Calculated properties

DD-PBE0 on HSE06 geometries run on 4H-SiC, B substitutional on Si (B_Si), 4H polytype, charge 0, spin 1/2, on the hexagonal site of Si, about Cs symmetry, nucleus: Si with 4 C at 1.86 to 1.89 Å, 1.86 Å from the atom with the most spin finished: Voronoi spin population of the atom = 0.006 electrons
PBEsol on HSE06 geometries run on alpha-Al₂O₃ (R3̄c), complex of a F substitutional on O and a missing Al atom (F_O–v_Al), charge -1, spin 1/2, about C1 symmetry, nucleus: F with 3 Al at 1.84 to 2.05 Å, part of the defect, 3.1 Å from the atom with the most spin finished: Voronoi spin population of the atom = 0.000 electrons
PBEsol on HSE06 geometries run on monoclinic HfO₂ (P2₁/c), complex of a C substitutional on O and a C substitutional on O (C_O–C_O), charge +1, spin 1/2, on the O site with 3 Hf at a mean 2.08 Å and the O site with 3 Hf at a mean 2.08 Å, about C1 symmetry, nucleus: Hf with 5 O at 2.08 to 2.18 Å and 2 C at 2.22 to 2.29 Å, 2.29 Å from the atom with the most spin finished: Voronoi spin population of the atom = 0.154 electrons
r2SCAN on HSE06 geometries run on zinc-blende Si₀.₅Ge₀.₅ (F4̄3m), missing Ge atom (v_Ge), an ordered alloy, charge -1, spin 1/2, about Cs symmetry, nucleus: Si with 4 Ge at 2.40 to 2.43 Å, 4.14 Å from the atom with the most spin (remark: a lower, rearranged state exists; the state is in doubt; the ground state is unsure) finished: Voronoi spin population of the atom = 0.038 electrons
DFT-HSE06 run on low quartz (SiO₂), complex of a F substitutional on O and a F substitutional on O (F_O–F_O), charge +1, spin 1/2, about C1 symmetry, nucleus: F with 2 Si at 1.68 to 1.86 Å, part of the defect, 4.56 Å from the atom with the most spin (remark: this charge is never the stable one) finished: Voronoi spin population of the atom = 0.001 electrons
DD-PBE0 on HSE06 geometries run on β-Si₃N₄ (P6₃/m), C in an interstitial position (Cᵢ), charge -1, spin 1/2, about Cs symmetry, nucleus: Si with 5 N at 1.76 to 1.94 Å, 1.9 Å from the atom with the most spin finished: Voronoi spin population of the atom = -0.007 electrons
r2SCAN on HSE06 geometries run on hexagonal GaN, complex of a P substitutional on N and F in an interstitial position (P_N–Fᵢ), charge 0, spin 1/2, about Cs symmetry, nucleus: N with 4 Ga at 1.93 to 1.98 Å, 3.19 Å from the atom with the most spin (remark: this charge is never the stable one) finished: Voronoi spin population of the atom = 0.095 electrons
DD-PBE0 on HSE06 geometries run on diamond cubic Si (Fd3̄m), complex of substitutional N and a monovacancy (N_Si–v_Si), charge 0, spin 1/2, about Cs symmetry, nucleus: Si with 3 Si at 2.36 to 2.48 Å, 3.65 Å from the atom with the most spin, mean of 2 alike finished: Voronoi spin population of the atom = 0.033 electrons
r2SCAN on HSE06 geometries run on HfSiO₄ (I4₁/amd), N substitutional on O (N_O), charge +2, spin 1/2, about C1 symmetry, nucleus: Hf with 7 O at 2.01 to 2.46 Å and 1 N at 2.19 Å, 2.19 Å from the atom with the most spin (remark: a lower, rearranged state exists) finished: Voronoi spin population of the atom = -0.008 electrons
DD-PBE0 on HSE06 geometries run on rutile SnO2 (P42/mnm), vacancy of Sn, charge -2, spin 1, about Ci symmetry, nucleus: Sn with 6 O at 1.97 to 2.11 Å, 3.41 Å from the atom with the most spin, mean of 2 alike (remark: this charge is never the stable one) finished: Voronoi spin population of the atom = 0.000 electrons
DD-PBE0 on HSE06 geometries run on cubic Y₂O₃, N substitutional on O (N_O), charge +3, spin 1, about C1 symmetry, nucleus: Y with 5 O at 2.15 to 2.38 Å and 1 N at 2.45 Å, 2.45 Å from the atom with the most spin (remark: this charge is never the stable one) finished: Voronoi spin population of the atom = 0.023 electrons
r2SCAN on HSE06 geometries run on m-ZrO₂, complex of a N substitutional on O and H in an interstitial position (N_O–Hᵢ), charge -1, spin 1/2, on the O site with 3 Zr at a mean 2.09 Å, about C1 symmetry, nucleus: Zr with 7 O at 2.05 to 2.30 Å, 5.77 Å from the atom with the most spin (remark: this charge is never the stable one) finished: Voronoi spin population of the atom = 0.013 electrons
PBEsol on HSE06 geometries run on rutile (TiO₂), H in an interstitial position (Hᵢ), charge 0, spin 1/2, about C1 symmetry, nucleus: Ti with 6 O at 1.90 to 2.01 Å, 3.56 Å from the atom with the most spin finished: Voronoi spin population of the atom = 0.029 electrons
DD-PBE0 on HSE06 geometries run on hexagonal La₂O₃, missing O atom (v_O), charge +1, spin 1/2, on the O site with 6 La at a mean 2.73 Å, about D3d symmetry, nucleus: La with 6 O at 2.30 to 2.72 Å, with the most spin, mean of 6 alike finished: Voronoi spin population of the atom = 0.121 electrons
r2SCAN on HSE06 geometries run on sinoite (Si₂N₂O), N-on-O antisite defect (N_O), charge +1, spin 1, about Cs symmetry, nucleus: Si with 1 O at 1.62 Å and 3 N at 1.71 to 1.74 Å, 3.57 Å from the atom with the most spin, mean of 2 alike (remark: HSE06, which gave the structure, may spread the hole too far) finished: Voronoi spin population of the atom = 0.000 electrons